DFT results

compound & space group & theory & result & lab value \\
\hline
Sr2Zn2O2TeSe & P3m1 & r²SCAN & calculated smallest direct gap 1.49 eV; bandgap calculated with spin–orbit coupling (SOC) 1.22 eV & - \\
wadsleyite (dimagnesium silicate) & #74 & r²SCAN & calculated smallest direct gap 5.59 eV & Mg2SiO4 (forsterite, Pnma): band gap 8.7 eV (300 K, normal-incidence specular reflectance) \\